| crystal | symmetry | case | theory | remark | result |
|---|---|---|---|---|---|
| face-centered cubic gold | - | +1.5% biaxial strain in (111), no Poisson relaxation | MVS | - | density of states within about 0.2 eV of the Fermi level 0.263 states/eV per atom; mean Fermi velocity 14.71 10⁵ m/s |
| TiNi$_4$Au | F$\bar{4}$3m | at 2.5 GPa | optB88-vdW | - | density of states within about 0.2 eV of the Fermi level 0.666 states/eV per atom |
| GeSb$_2$Se$_2$Te$_2$ | R$\bar{3}$m | at 2 GPa | DFT-LDA | - | density of states within about 0.2 eV of the Fermi level 0.452 states/eV per atom |
| 1T-titanium diselenide | - | under uniaxial strain of +1.5% in the [11$\bar{2}$0] direction | DFT (PBEsol) | - | density of states within about 0.2 eV of the Fermi level 0.331 states/eV per atom; mean Fermi velocity 3.506 10⁵ m/s |
| Rh3VAs4 | Pm | - | HSE06 hybrid DFT | - | density of states within about 0.2 eV of the Fermi level 0.249 states/eV per atom; spin polarisation near the Fermi level -47.80 %; largest spin moment on one atom 1.693 μB |
| Hf$_5$Mn$_4$Cu | P4/mmm | under uniaxial strain of -2.4% in the [110] direction | r2SCAN meta-GGA | - | density of states within about 0.2 eV of the Fermi level 0.855 states/eV per atom; spin polarisation near the Fermi level -48.00 %; largest spin moment on one atom 1.394 μB |
| Zr$_6$ZnBi$_2$ | P$\bar{6}$2m | - | SOGGA11 | - | density of states within about 0.2 eV of the Fermi level 0.638 states/eV per atom |
| Rh2CoAl3 | Cmmm | - | DFT-LDA | - | density of states within about 0.2 eV of the Fermi level 0.372 states/eV per atom |
| Mo$_4$AuGeC$_2$ | P$\bar{6}$m2 | - | HSE06 hybrid DFT | - | density of states within about 0.2 eV of the Fermi level 0.397 states/eV per atom |
| ordered Ba$_{0.5}$Sr$_{0.5}$Si$_2$ | P2/m | - | MS-PBEl | - | density of states within about 0.2 eV of the Fermi level 0.184 states/eV per atom |
| Co5Ga4Al | P4/mmm | +0.75% uniaxial strain along [110] | r2SCAN meta-GGA | doubtful: the average over energy may be far from the value at the Fermi level itself, and can even change the other way | density of states within about 0.2 eV of the Fermi level 0.557 states/eV per atom |
| Ba$_5$Hg | C2/m | - | SOGGA | - | density of states within about 0.2 eV of the Fermi level 1.206 states/eV per atom |
| ScAl$_2$ | P6/mmm | - | HSE06 hybrid DFT | - | density of states within about 0.2 eV of the Fermi level 0.295 states/eV per atom; mean Fermi velocity 7.301 10⁵ m/s |
| CoPdNi$_4$ | C2/m | under uniaxial strain of -1.5% in the [100] direction | DFT (PBEsol) | - | density of states within about 0.2 eV of the Fermi level 1.375 states/eV per atom; spin polarisation near the Fermi level -76.75 %; largest spin moment on one atom 1.819 μB; energy relative to the unstrained cell 1.411 meV/atom; uniaxial stress, positive in tension -2.483 GPa |
| La3Fe2O3P2 | I4/mmm | - | WC | - | density of states within about 0.2 eV of the Fermi level 0.389 states/eV per atom |
| K$_2$MgCoH$_6$ | P$\bar{3}$m1 | - | AM05 | - | density of states within about 0.2 eV of the Fermi level 0.298 states/eV per atom |